[PET-OMAD-S (machine-learned potential)] Ag2HgSnSe2Te2 (Fmm2): ΔH_f = -0.1 eV per atom
[HSE] Ta2NbAu (P4/mmm): ΔH_f = -0.1 eV per atom
[OFR2] InAl4PAs4 (R3m): ΔH_f = -0.5 eV per atom
[MS1] B4AsP3 (P-43m): ΔH_f = -0.4 eV per atom
[SG4] Sr2N2Cl (C2/c) (remark: doubtful: it includes the strain energy of another functional's geometry): ΔH_f = -1.2 eV per atom
[WC] TiNbAl4 (F-43m): ΔH_f = -0.3 eV per atom
[vdW-DF-cx] Pb2SiC (P3m1) (remark: doubtful: it includes the strain energy of another functional's geometry): ΔH_f = 0.6 eV per atom
[MS0] HgMg3TeSe3 (R3m): ΔH_f = -1.0 eV per atom
[r²SCAN] PbSiTeO6 (P312): ΔH_f = -1.8 eV per atom
[HSE] TaV3Pt4 (I4/mmm): ΔH_f = -0.7 eV per atom
[GGA-PBEsol] Zn3TeS2 (I212121): ΔH_f = -0.5 eV per atom
[TM] CsPSSe2 (Immm): ΔH_f = -0.7 eV per atom
[r²SCAN+SOC] K2MgTe2 (Ibam): ΔH_f = -1.2 eV per atom
[PBEsol+D3] Ca2CdZn3Te6 (P3m1): ΔH_f = -0.6 eV per atom
[N12] Tl2MnSnS4 (I-42m): ΔH_f = -0.3 eV per atom
[r²SCAN] InGaAl2Sb4 (Amm2): ΔH_f = -0.2 eV per atom
[r²SCAN] CaVO2 (R-3m) (remark: not the ground state): ΔH_f = -2.7 eV per atom
[MACE-MPA-0 (machine-learned potential)] Sb2SiO5 (Cmc21): ΔH_f = -2.0 eV per atom
[MACE-MPA-0 (machine-learned potential)] FeCoB2 (Imm2): ΔH_f = -0.2 eV per atom
[mBEEF] LiHfIrSn (F-43m): ΔH_f = -0.9 eV per atom
[r²SCAN+D3(BJ)-ATM] LaY3O4Br2I2 (I4mm): ΔH_f = -3.3 eV per atom
[PET-MAD-S 1.6 (machine-learned potential)] AgCuZnPbTe4 (I-4): ΔH_f = -0.3 eV per atom
[optB86b-vdW] RbKLiAs (P21/m): ΔH_f = -0.5 eV per atom
[SOGGA] Cu2Al2TeSeS2 (P1): ΔH_f = -0.6 eV per atom
[DFT-LDA] LiGeP (P3m1): ΔH_f = -0.3 eV per atom
[r²SCAN] NaBeSb (P4/nmm): ΔH_f = -0.3 eV per atom
[PET-OMat-S+D3(BJ) (machine-learned potential)] BiSb3S4Se2 (Cm): ΔH_f = -0.4 eV per atom
[PET-OMAD-S (machine-learned potential)] HfTa2NbC4 (Pmm2): ΔH_f = -0.8 eV per atom
[HSE] Sc6In2O (Fm-3m) (remark: doubtful: it includes the strain energy of another functional's geometry): ΔH_f = -1.0 eV per atom
[HSE] Ag2SnSe2Te (Cmc21): ΔH_f = -0.3 eV per atom
[r²SCAN] Si3C (P31m): ΔH_f = 0.1 eV per atom
[r²SCAN] SnSi5 (Cmc21): ΔH_f = 0.2 eV per atom